Calculated properties

DFT-r2SCAN run on Ti-Co-Ag-In compound Ti4Co2AgIn4 (space group P2/m) finished: stiffness coefficient c44 = 63.2 GPa, stiffness coefficient c55 = 45.9 GPa, stiffness coefficient c66 = 54.8 GPa, stiffness coefficient c15 = -15.8 GPa, stiffness coefficient c25 = 1.8 GPa, stiffness coefficient c35 = 4.1 GPa
r2SCAN+rVV10 run on In3AsS3 (space group Cm) finished: stiffness coefficient c44 = 19.4 GPa, stiffness coefficient c55 = 10.9 GPa, stiffness coefficient c66 = 10.7 GPa, stiffness coefficient c15 = 0.3 GPa, stiffness coefficient c25 = 1.0 GPa, stiffness coefficient c35 = -12.0 GPa
DFT-r2SCAN run on Hf-Ni-Zn-Al compound Hf2Ni4ZnAl (space group P-3m1) finished: stiffness coefficient c11 = 257 GPa, stiffness coefficient c12 = 134 GPa, stiffness coefficient c13 = 117 GPa, stiffness coefficient c33 = 260 GPa, stiffness coefficient c44 = 62.9 GPa, stiffness coefficient c14 = 7.8 GPa
DFT-r2SCAN run on Mn5As (space group Cmmm) finished: stiffness coefficient c11 = 141 GPa, stiffness coefficient c12 = 48.3 GPa, stiffness coefficient c13 = 60.3 GPa, stiffness coefficient c22 = 104 GPa, stiffness coefficient c23 = 50.8 GPa, stiffness coefficient c33 = 129 GPa
DFT-r2SCAN run on Ni-Pt-Zn compound NiPt4Zn5 (space group P4/mmm) finished: stiffness coefficient c11 = 313 GPa, stiffness coefficient c12 = 110 GPa, stiffness coefficient c13 = 167 GPa, stiffness coefficient c33 = 219 GPa, stiffness coefficient c44 = 90.7 GPa, stiffness coefficient c66 = 68.4 GPa
DFT-r2SCAN run on Ta-Mo compound Ta7Mo5 (space group Cmmm) finished: stiffness coefficient c44 = 63.1 GPa, stiffness coefficient c55 = 69.0 GPa, stiffness coefficient c66 = 62.6 GPa
DFT-r2SCAN run on YWO4Br (space group C2/m) (remark: elastically unstable) finished: stiffness coefficient c11 = 150 GPa, stiffness coefficient c12 = 46.6 GPa, stiffness coefficient c13 = 65.1 GPa, stiffness coefficient c22 = 156 GPa, stiffness coefficient c23 = 28.8 GPa, stiffness coefficient c33 = 130 GPa
r2SCAN+U run on iron chromium vanadium oxide Fe3CrV4O16 (space group C2) finished: stiffness coefficient c46 = 1.4 GPa